First-principles data

According to r²SCAN, contact part, CrFeO₈Rb₄ (Cm, No. 8) has a Fermi-contact part of the iron hyperfine field (HFF) of 7.0 T.